Calculated properties

With GW (G0W0@PBEsol), we obtain for gamma′-AlPt3 (+2% (111) biaxial strain) a density of states within about 0.2 eV of the Fermi energy of 0.564 states/eV per atom and a mean Fermi speed of 3.827 10⁵ m/s.
With HSEsol, we obtain for rhombohedral Pt2Si2TiZr in #160 a calculated direct gap Eg,dir of 2.139 eV.
Calculations on trigonal Se6TeV2 in #162 with LDA yield a net magnetization of 0.24 μB per atom.
Calculations on FeCo2Pd in P4/mmm with EAM (force field) yield a C44 of 87.32 GPa, a Poisson's ratio (Voigt–Reuss–Hill average) of 0.353, a longitudinal sound velocity vl (polycrystalline) of 5.031 km s⁻¹, a polycrystalline transverse sound velocity of 2.399 km s⁻¹ and an elastic-constant Debye temperature TD of 347.4 K.
With vdW-DF-cx, we obtain for Hf3S5Te in P31m a volume per atom of 23.7 A^3/atom.
With PBEsol+D3, we obtain for CaLaZn in I4mm (remark: doubtful: it includes the strain energy of another functional's geometry) a ΔHf of -0.10 eV atom⁻¹.
With PET-MAD-S 1.6 (machine-learned potential), we obtain for hexagonal GaLaZn in #186 a C44 of 32.11 GPa, a Poisson's ratio (Voigt–Reuss–Hill average) of 0.305, a longitudinal sound velocity vl (polycrystalline) of 3.804 km s⁻¹, a polycrystalline transverse sound velocity of 2.015 km s⁻¹ and an elastic-constant Debye temperature TD of 234.8 K.
With PBEsol, we obtain for trigonal AlAs6BGa4 in #156 a ΔHf of -0.18 eV atom⁻¹.
With PBEsol, we obtain for orthorhombic Cu2O5Sr2 in #55 (ε_[001] = -3%, uniaxial) a density of states within about 0.4 eV of the Fermi energy of 0.438 states/eV per atom, a strain energy of 5.558 meV atom⁻¹ and a uniaxial stress (tension positive) of -5.418 GPa.
With MACE-MPA-0 (machine-learned potential), we obtain for cubic Mo2NbW in #225 a Voigt–Reuss–Hill shear modulus of 122.5 GPa, an E_VRH of 325.6 GPa, a C11 of 570.5 GPa, a C12 of 190.7 GPa, a C44 of 90.65 GPa and a Poisson's ratio (Voigt–Reuss–Hill average) of 0.329.
Calculations on tetragonal ordered Ta0.5Nb0.5 in #123 with MS1 yield a volume per atom of 17.7 A^3/atom.
Calculations on cubic CdRh7 in #225 with PBEsol yield a Poisson's ratio (Voigt–Reuss–Hill average) of 0.282, a longitudinal sound velocity vl (polycrystalline) of 5.931 km s⁻¹, a polycrystalline transverse sound velocity of 3.269 km s⁻¹ and an elastic-constant Debye temperature TD of 449.5 K.
Calculations on monoclinic As3Ga5NP in #8 with PET-OMat-S+D3(BJ) (machine-learned potential) yield a volume per atom of 19.6 A^3/atom.
Calculations on Co2AlInO8 in P-1 (no spin) with PBEsol yield a calculated energy band gap of 0.00 eV.
With r2SCAN, we obtain for trigonal Cu4LiS4 in #164 a volume per atom of 15.8 A^3/atom.
With r2SCAN, we obtain for Ti3NbCu2 in P4/mmm (+2.4% biaxial strain in the (100) plane) a density of states within about 0.2 eV of the Fermi energy of 1.337 states/eV per atom.